hydroxylated α-cristobalite SiO$_2$(101) (single silanols, 4.9 OH/nm²), band of the Hf-O stretch of OH bonded to Hf and Zr (one mode per cell) at the reacting site after the step Zr-O-H* + HfCl4 → Zr-O-HfCl3* + HCl (earlier: ZrCl4 binds at O-H and loses Cl as HCl, then H2O replaces the grafted group's Cl with OH, releasing HCl (three times)), slab model with a cell area of 1.6 nm²
functional: r2SCAN+rVV10
remark: the product may have lower forms; less sure, as it couples to atoms that were held
share of the named motion in the band: 59 %

InGaZnO$_4$ (space group R3m) with 6.25% Tl substitution on the Zn sublattice (7.7×10²⁰ cm⁻³), non-SOC calculation, crystal with distinct Ga and Zn layers, ordered array of charge-neutral dopants, undoped lattice constants from r2SCAN
functional: LAK on r2SCAN geometries
remark: the same calculation in HSE06 missed its lab check
optical effective mass along c (undoped host with as many electrons in rigid bands): 0.400 m_e
optical effective mass perpendicular to c (undoped host with as many electrons in rigid bands): 0.391 m_e

amorphous In-Ga-Zn-O (In:Ga:Zn = 1:2:1), O atom (bonded to 1 In and 2 Ga; to 3 Ga without the defect; 1.77 Å from the defect) at an O vacancy (charge +2; the missing O was bonded to 1 In, 2 Ga and 1 Zn; nearest metals In at 2.2 Å, Ga at 2.3 Å, Ga at 2.3 Å, Zn at 2.4 Å and Ga at 3.2 Å)
functional: DFT-r2SCAN
remark: such values missed their lab check; a learned potential made the glass; includes a lasting rearrangement of the glass
quadrupole coupling C_Q of ¹⁷O: 5.96 MHz
field-gradient asymmetry η: 0.27

AlClF adsorbed on the Al/Ru-terminated RuAl(110) surface
functional: rev-vdW-DF2
remark: this method missed its lab check
formation energy (against Al(s), HCl(g), HF(g) and H2(g)): -4.07 eV

clean (111) surface of iridium, Co atom (in C10H9Co2O4; bonded to 3 C and Co, and to 2 Ir of the surface; one of 2 alike) of reacted dicobalt hexacarbonyl tert-butylacetylene (split into C10H9Co2O4 (on Ir), 2 × CO (on Ir) and H (on Ir)), 0.63 nm⁻² coverage
functional: r2SCAN on r2SCAN+rVV10 geometries
remark: other products may be lower
Bader charge of Co (ground state): 0.54 e
Bader charge of Co (with the core hole, counting its charge): 0.39 e
adsorbate's gain of Bader electrons with the core hole (which overstates the charge transfer): 0.99

oxygen vacancy near the a-La$_2$O$_3$/a-SiO$_2$ interface, 1.2 Å into the amorphous SiO2 from interface 1, total charge 0, reaction: Si-Si + H2 → Si-H + H-Si
functional: r2SCAN+rVV10
remark: one path at one site in one model; may include a change elsewhere in the stack; not checked against measurements
energy of the initial state relative to the neutral site alone and H2 in the gas: -0.11 eV
energy of the transition state relative to the neutral site alone and H2 in the gas: 2.07 eV
energy of the final state relative to the neutral site alone and H2 in the gas: -0.47 eV

bare Si(100), with buckled dimers (p(2×2)), one impact of a neutral 50 eV Xe atom, incident along the normal, on a line that passes 1.79 Å from Si at the top and 0.84 Å from Si 1.4 Å below the top, slab at 0 K, at the moment of the greatest force on the projectile
functional: DFT-r2SCAN
remark: not checked against measurements; one trajectory, not a mean
potential energy (relative to the slab at rest and the projectile far away): 10.98 eV

Y-doped polar orthorhombic HfO$_2$ (Pca2₁) with Y on 6.25% of cation sites and charge-compensating vacancies on 1.56% of O sites, (111) film, +3% biaxial strain, one Hf$_{30}$Y$_2$O$_{63}$ SQS, lowest-barrier unconstrained switching path found, 32 f.u.
functional: r2SCAN+rVV10
volume per cation site (at the transition state): 34.38 Å³
calculated band gap (at the transition state): 4.1 eV